Simulation summary

Q: What does r²SCAN give for the (110) surface plane of Hf3Mn2Pd (P4/mmm) (slab thickness = 9.0 Å)?
A: The surface energy per unit area is 1.73 J/m2.

Q: What does GGA-PBEsol give for the (11-20) surface plane of CsSrBiBr6 (P312) (slab thickness = 7.6 Å)?
A: The electron affinity (EA) is 2.88 eV.

Q: What does optPBE-vdW give for Al substituting for Ge (next to 4 Sn) in SnGe2 (I-4m2) (1 in 20)?
A: The average DOS within approximately ±0.4 eV of the Fermi level is 0.160 states/eV per atom.

Q: What does HSE give for ordered Sn0.6Si0.3Ge0.1 (Imm2)?
A: The ΔEf is 0.14 eV per atom.

Task: estimate the r²SCAN result for Ba2CaRuO6 (Fm-3m) (remark: not the ground state).
Answer: unit-cell parameter a 8.343 Å

Task: estimate the GGA-PBEsol result for IrNi2CuAl4 (Pmm2).
Answer: average DOS within approximately ±0.4 eV of the Fermi level 0.326 states/eV per atom, G_VRH 83.36 GPa, isotropic Young's modulus in the Voigt–Reuss–Hill (VRH) scheme 216.5 GPa and Poisson's ratio (Voigt–Reuss–Hill average) 0.298

Task: estimate the GGA-PBEsol result for the (0001) surface plane of Ti2Mo5 (R-3m) (slab thickness = 19.1 Å).
Answer: average DOS within approximately ±0.2 eV of the Fermi level 0.887 states/eV per atom

Task: estimate the LDA result for substitutional bismuth on the molybdenum site in MoVS2Se2 (P-6m2) (1/4 substitution).
Answer: average DOS within approximately ±0.4 eV of the Fermi level 0.700 states/eV per atom, DOS spin polarization near EF -8.12 %, cell spin magnetic moment 1.996 μB and largest on-site spin moment 0.483 μB

Task: estimate the r2SCAN+rVV10 result for NiAg2Zn5 (I4/mmm).
Answer: average DOS within approximately ±0.4 eV of the Fermi level 0.259 states/eV per atom

Q: What does GGA-PBEsol give for MoRuNi (P21/m)?
A: The average DOS within approximately ±0.2 eV of the Fermi level is 0.774 states/eV per atom, the G_VRH is 116.2 GPa, the isotropic Young's modulus in the Voigt–Reuss–Hill (VRH) scheme is 307.0 GPa, the Poisson's ratio (Voigt–Reuss–Hill average) is 0.321, the longitudinal acoustic velocity (polycrystalline average) is 6.366 km s⁻¹ and the transverse sound velocity vt of the polycrystalline aggregate is 3.267 km s⁻¹.

Task: estimate the GGA-PBEsol result for SrAu2Al2 (I4/mmm).
Answer: average volume per atom 21.0 Å3/atom

Task: estimate the sX-LDA result for the (001) surface plane of Sr2NbN3 (C2/c) (slab thickness = 12.5 Å).
Answer: ionisation energy 4.64 eV